DFT results

## orthorhombic Ca1 F1 K1 Nb2 O6 (space group Imma)
DFT-HSE06 results
calculated E_g (direct): 4.76 eV
calculated electronic band gap E_g with SOC included: 4.40 eV

## RbPu(AsO4)2 (space group P-1)
DFT-HSE06 results
calculated E_g (direct): 2.76 eV

## PbCeAuTe3 (space group P21/m)
r2SCAN+rVV10 results
calculated E_g (direct): 0.31 eV
calculated electronic band gap E_g with SOC included: 0.13 eV

## tetragonal Ag1 Sc1 Te2 (space group P-42_1m)
DFT-HSE06 results
calculated E_g (direct): 1.04 eV
calculated electronic band gap E_g with SOC included: 0.91 eV
calculated smallest same-k valence-to-conduction gap with SOC: 0.95 eV

## rhombohedral Ag6 Cl1 F7 (space group R3)
DFT-r2SCAN results
calculated E_g (direct): 0.14 eV

## RbEu2I5 (space group P21/c)
DFT-HSE06 results
calculated E_g (direct): 3.53 eV
calculated electronic band gap E_g with SOC included: 3.21 eV

## monoclinic C7H13NO2S2 (space group P2_1)
DFT-HSE06 results
calculated E_g (direct): 5.44 eV
calculated electronic band gap E_g with SOC included: 5.37 eV

## LiAlGeS4 (space group I-4)
DFT-HSE06 results
calculated E_g (direct): 4.21 eV
calculated electronic band gap E_g with SOC included: 3.82 eV